Crystal & Case & Method & Remark & Result \\
\hline
HfCp(NMe2)3 adsorbed on Ge(100)-(2×1), with one Cl on each dimer atom & molecularly adsorbed at 0.78 per nm² & r2SCAN+rVV10 & not checked against measurements; the gap nearly closes, so it's sensitive to the cell and method; at best metastable, as a reacted form is lower in r2SCAN+rVV10 & adsorption energy E_ads (negative = exothermic) -0.64 eV \\
otherwise hydrogen-passivated Si0.25Ge0.75(001)-2×1 surface & band of the symmetric Si-H stretch of SiH3 bonded to Si (2 modes per cell) at the reacting site after the step Si2H6(g) → SiH3* + SiH3* (at the two atoms of one dimer (bare Si and bare Si)), in-plane cell area of 2.5 nm² & r2SCAN+rVV10 & the product may have lower forms & intensity-weighted ⟨ν̃_harm⟩ 2194 cm⁻¹; anharmonic frequency (Morse estimate) 2117 cm⁻¹; harmonic wavenumber after deuteration (H → D) 1561 cm⁻¹ \\